Simulation summary

Σ29 (520)[001] symmetric tilt grain boundary in bcc W | r²SCAN (remark: not checked against measurements) | work of separation: 5.30 J/m²
asymmetric Σ3 (33$\bar{1}$)/(1 1 13) tilt boundary about [1$\bar{1}$0] in face-centred cubic rhodium | RPBE (remark: not checked against measurements; the cut leaves faces that lie above the crystal's plain ones) | work of separation: 3.59 J/m²
fcc iridium (111) junction containing 6.9 chlorine atoms per square nanometre at the interface, stacking from bottom to top, close-packed rows parallel, leads aligned | RPBE (remark: the same calculation in r2SCAN missed its lab check; an idealized interface) | work of separation (at the weakest cut): 0.63 J/m²
Σ57 (445)[1-10] symmetric tilt grain boundary in fcc Al | RPBE (remark: not checked against measurements) | work of separation: 1.22 J/m²